Calculated properties

- CaNi₂O₄ (space group No. 13): r2SCAN+U average Bader charge of Ca 1.61 e, average Bader charge of Ni 1.43 e, average Bader charge of O -1.12 e
- KCN7 (space group P21/c): r2SCAN average Bader charge of K 0.89 e, average Bader charge of C 1.52 e, average Bader charge of N -0.34 e
- LiAgPu₂Se₄ (space group No. 10): r2SCAN average Bader charge of Li 0.91 e, average Bader charge of Ag 0.41 e, average Bader charge of Pu 1.71 e, average Bader charge of Se -1.19 e
- BiCo₄O₈ (space group No. 12): r2SCAN+U average Bader charge of Bi 2.11 e, average Bader charge of Co 1.54 e, average Bader charge of O -1.03 e
- Sc₈Au₂C₃N₃ (space group No. 164): r2SCAN average Bader charge of Sc 1.73 e, average Bader charge of Au -1.03 e, average Bader charge of C -1.99 e, average Bader charge of N -1.94 e
- Mg₂(AsO₄)F (space group No. 9): r2SCAN average Bader charge of Mg 1.78 e, average Bader charge of As 2.88 e, average Bader charge of O -1.38 e, average Bader charge of F -0.91 e
- Zr₅Si₂Bi (space group No. 140): r2SCAN average Bader charge of Zr 1.08 e, average Bader charge of Si -1.83 e, average Bader charge of Bi -1.73 e
- TiCoNi₂ (space group No. 139): r2SCAN average Bader charge of Ti 1.41 e, average Bader charge of Co -0.32 e, average Bader charge of Ni -0.54 e